Simulation summary

SnLaMg2Ge, slab cut parallel to the (100) plane, about 9 Å thick, with Al for the outermost Mg by HSE06 hybrid DFT → density of electronic states g(E) within roughly 0.2 eV on either side of the Fermi level 0.434 states/eV per atom
Sc6In2O (Fm-3m), (111) surface, 15.4 Å film by HSE06 hybrid DFT → density of electronic states g(E) within roughly 0.2 eV on either side of the Fermi level 0.876 states/eV per atom
Zn4AgNi (C2/m), (1 0 0) surface, 8.6 Å film by HSE06 hybrid DFT (remark: doubtful) → density of electronic states g(E) within roughly 0.2 eV on either side of the Fermi level 0.255 states/eV per atom
NiRh3 (Pm-3m), (1 1 1) surface, 8.6 Å film by HSE06 hybrid DFT (remark: doubtful: the cells may be in different spin or electronic states, so their differences needn't come from the stated change) → density of electronic states g(E) within roughly 0.2 eV on either side of the Fermi level 0.628 states/eV per atom, spin polarisation in the vicinity of the Fermi level -40.86 %, largest on-site spin moment 1.364 μB
RuTaZr, slab cut parallel to the (110) plane, about 11 Å thick, with Fe for the outermost Ru by r2SCAN meta-GGA → density of electronic states g(E) within roughly 0.2 eV on either side of the Fermi level 0.801 states/eV per atom
BaWFeP2 (I-4m2), (100) surface, 5.8 Å film by r2SCAN meta-GGA → density of electronic states g(E) within roughly 0.2 eV on either side of the Fermi level 0.456 states/eV per atom, spin polarisation in the vicinity of the Fermi level -0.41 %, largest on-site spin moment 2.634 μB
Sc4In2O (I4/mmm), (001) surface, 7.5 Å film by vdW-DF → density of electronic states g(E) within roughly 0.2 eV on either side of the Fermi level 0.607 states/eV per atom
Ni2Hf2Mg (P4/mbm), (1 0 0) surface, 10.8 Å film by r2SCAN meta-GGA → density of electronic states g(E) within roughly 0.2 eV on either side of the Fermi level 0.759 states/eV per atom
GaNiRhMn (F-43m), (1 1 0) surface, 4.2 Å film by r2SCAN meta-GGA → density of electronic states g(E) within roughly 0.2 eV on either side of the Fermi level 0.511 states/eV per atom, spin polarisation in the vicinity of the Fermi level -12.55 %, largest on-site spin moment 4.163 μB
TiPt8 (I4/mmm) by DFT (PBEsol) → density of electronic states g(E) within roughly 0.2 eV on either side of the Fermi level 0.903 states/eV per atom
Sn2CuNi (P-3m1), (11-20) surface, 8.0 Å film by SCAN+rVV10 → density of electronic states g(E) within roughly 0.2 eV on either side of the Fermi level 0.616 states/eV per atom
YCu4 (I4/mmm), (001) surface, 8.9 Å film by HISS → density of electronic states g(E) within roughly 0.2 eV on either side of the Fermi level 0.467 states/eV per atom
Al3PdCa3Ge2 (P-62m) by HSE06 hybrid DFT (remark: doubtful) → density of electronic states g(E) within roughly 0.2 eV on either side of the Fermi level 0.331 states/eV per atom
GaMnGe (I4/mmm), (0 0 1) surface, 5.7 Å film by HSE06 hybrid DFT → density of electronic states g(E) within roughly 0.2 eV on either side of the Fermi level 0.263 states/eV per atom, spin polarisation in the vicinity of the Fermi level 44.80 %, largest on-site spin moment 3.746 μB
U2RuC2 (I4/mmm), (001) surface, 6.2 Å film by DFT (PBEsol) → density of electronic states g(E) within roughly 0.2 eV on either side of the Fermi level 1.293 states/eV per atom, spin polarisation in the vicinity of the Fermi level 60.00 %, largest on-site spin moment 0.804 μB
Rh2Ta (Cmmm), (0 1 0) surface, 6.0 Å film by DFT (PBEsol) → density of electronic states g(E) within roughly 0.2 eV on either side of the Fermi level 0.633 states/eV per atom
AlRuSrO6 (P312), (11-20) surface, 10.0 Å film by DFT (PBEsol) → density of electronic states g(E) within roughly 0.2 eV on either side of the Fermi level 0.324 states/eV per atom, spin polarisation in the vicinity of the Fermi level 8.27 %, largest on-site spin moment 0.459 μB
TaHf4N4 (I4/m), (1 0 0) surface, 14.0 Å film by r2SCAN meta-GGA → density of electronic states g(E) within roughly 0.2 eV on either side of the Fermi level 0.342 states/eV per atom
Cu2AgMg (I4/mmm) by r2SCAN meta-GGA → density of electronic states g(E) within roughly 0.2 eV on either side of the Fermi level 0.285 states/eV per atom, average Fermi velocity 11.91 10⁵ m/s
Ti3Al (I4/mmm), (100) surface, 7.9 Å film by DFT (PBEsol) → density of electronic states g(E) within roughly 0.2 eV on either side of the Fermi level 1.305 states/eV per atom
ZnPdY (P-62m), (10-10) surface, 6.2 Å film by HSE06 hybrid DFT (remark: doubtful) → density of electronic states g(E) within roughly 0.2 eV on either side of the Fermi level 0.527 states/eV per atom
Cu3Ag (P4/mmm), (1 1 0) surface, 5.7 Å film by HSE12 → density of electronic states g(E) within roughly 0.2 eV on either side of the Fermi level 0.257 states/eV per atom
Pt8Co (I4/mmm) by vdW-DF2 → density of electronic states g(E) within roughly 0.2 eV on either side of the Fermi level 1.293 states/eV per atom, spin polarisation in the vicinity of the Fermi level -26.75 %, largest on-site spin moment 1.943 μB
PtCo4Ir3 (P4mm) by HSE06 hybrid DFT → density of electronic states g(E) within roughly 0.2 eV on either side of the Fermi level 0.491 states/eV per atom, spin polarisation in the vicinity of the Fermi level -43.85 %, largest on-site spin moment 2.418 μB
CoLaGe2, slab cut parallel to the (001) plane, about 8 Å thick, with Ni for the outermost Co by DFT (PBEsol) → density of electronic states g(E) within roughly 0.2 eV on either side of the Fermi level 0.614 states/eV per atom
Pt2Al, (100) film, about 11 Å thick by HSE06 hybrid DFT → density of electronic states g(E) within roughly 0.2 eV on either side of the Fermi level 0.265 states/eV per atom
ZnRhF6 (R-3), (10-10) surface, 4.3 Å film by DFT (PBEsol) → density of electronic states g(E) within roughly 0.2 eV on either side of the Fermi level 0.802 states/eV per atom, spin polarisation in the vicinity of the Fermi level -88.81 %, largest on-site spin moment 0.686 μB
AuPt (P4/nmm), (1 0 1) surface, 10.6 Å film by r2SCAN meta-GGA → density of electronic states g(E) within roughly 0.2 eV on either side of the Fermi level 0.685 states/eV per atom
SnSc3O (P4/mbm), (1 0 0) surface, 12.3 Å film by HSE06 hybrid DFT → density of electronic states g(E) within roughly 0.2 eV on either side of the Fermi level 0.548 states/eV per atom
CoPtNi2 (I4/mmm) by HSE06 hybrid DFT → density of electronic states g(E) within roughly 0.2 eV on either side of the Fermi level 0.457 states/eV per atom, spin polarisation in the vicinity of the Fermi level -57.49 %, largest on-site spin moment 2.192 μB
CuAuSrGe2 (I-4m2), (1 0 0) surface, 4.3 Å film by r2SCAN meta-GGA → density of electronic states g(E) within roughly 0.2 eV on either side of the Fermi level 0.557 states/eV per atom
IrV2Ti2 (I4/mmm), (1 0 1) surface, 11.9 Å film by optPBE-vdW → density of electronic states g(E) within roughly 0.2 eV on either side of the Fermi level 1.028 states/eV per atom